Simulation summary

According to r²SCAN+D3(BJ), P at the O position (P(O)) in AlOCl [Pmmn] (site fraction 1/8) has a net μ_spin per cell of 1 μ_B and a largest local spin magnetic moment μ_spin of 0.320 μ_B.

At the r2SCAN level, Te at the I position (Te(I)) in B1 NaI (site fraction 1/16) shows a net μ_spin per cell of 1 μ_B and a largest local spin magnetic moment μ_spin of 0.409 μ_B.

According to PBEsol, a neutral Li vacancy defect (Vac(Li)) (site 1 of 2) in Li₃PS₂Se₂ [C2] (32-atom supercell) has a net μ_spin per cell of 1 μ_B and a largest local spin magnetic moment μ_spin of 0.171 μ_B.

According to HSE03, a neutral As vacancy defect (Vac(As)) (next to 4 Al) in ordered Ga₀.₂Al₀.₈As [Imm2] (30-atom supercell) (remark: doubtful) has a net μ_spin per cell of 0.500 μ_B and a largest local spin magnetic moment μ_spin of 0.030 μ_B.

According to PBE, Hg at the Ga position (Hg(Ga)) in CuGaTi₂O₆ [R3] (site fraction 1/4) has a net μ_spin per cell of 1 μ_B and a largest local spin magnetic moment μ_spin of 0.243 μ_B.

According to WC, S at the Br position (S(Br)) in a sheet of InBiPBr (+2% in-plane biaxial strain, 11.1% S doping) (remark: doubtful) has a net μ_spin per cell of 0.036 μ_B and a largest local spin magnetic moment μ_spin of 0.012 μ_B.

According to PBE, Al at the Si position (Al(Si)) in ordered Ge₁.₅Si₁.₅N₄ [P6̄] (site fraction 1/6) (remark: doubtful: the moment doesn't fit the electron count, so bands are partly filled on this k-mesh) has a net μ_spin per cell of 0.851 μ_B and a largest local spin magnetic moment μ_spin of 0.160 μ_B.

At the PBEsol level, neutral interstitial Sc (Scᵢ) in ScAl₂N₃ [P6₃mc] (48-atom supercell) shows a net μ_spin per cell of 1 μ_B and a largest local spin magnetic moment μ_spin of 0.184 μ_B.

According to rev-vdW-DF2, Sb at the S position (Sb(S)) (next to 3 In) in rhombohedral ZnIn₂S₄ (6.25% Sb doping) (remark: doubtful: the moment doesn't fit the electron count, so bands are partly filled on this k-mesh) has a net μ_spin per cell of 0.559 μ_B and a largest local spin magnetic moment μ_spin of 0.076 μ_B.

At the PBE level, Cu at the Zn position (Cu(Zn)) in ordered Mg₀.₅Zn₀.₅O [P3m1] (site fraction 1/9) shows a net μ_spin per cell of 1 μ_B and a largest local spin magnetic moment μ_spin of 0.585 μ_B.

According to PBE, Al at the Sn position (Al(Sn)) in ScSnSe₂I [I4̄m2] (site fraction 1/5) (remark: doubtful) has a net μ_spin per cell of 0.500 μ_B and a largest local spin magnetic moment μ_spin of 0.028 μ_B.

At the LDA level, S substituting for N (site 4 of 4) in Si2GeN4 [P21/m] (1 in 16) shows a net μ_spin per cell of 0.944 μ_B and a largest local spin magnetic moment μ_spin of 0.279 μ_B.

According to LDA, H at the O position (H(O)) in alpha-quartz SiO₂ [P3₂21] (site fraction 1/18) has a net μ_spin per cell of 1 μ_B and a largest local spin magnetic moment μ_spin of 0.258 μ_B.

According to PBEsol, a neutral Cs vacancy defect (Vac(Cs)) in Cs₂NaBiF₆ [P4/mmm] (30-atom supercell) (remark: doubtful: the moment doesn't fit the electron count, so bands are partly filled on this k-mesh) has a net μ_spin per cell of 0.553 μ_B and a largest local spin magnetic moment μ_spin of 0.092 μ_B.

At the PBE level, Al at the Si position (Al(Si)) in B20 CoSi [P2₁3] (site fraction 1/16) (remark: doubtful) shows a net μ_spin per cell of 0.275 μ_B and a largest local spin magnetic moment μ_spin of 0.020 μ_B.

According to PBE, a neutral N vacancy defect (Vac(N)) in AlN (48-atom supercell) has a net μ_spin per cell of 0.999 μ_B and a largest local spin magnetic moment μ_spin of 0.090 μ_B.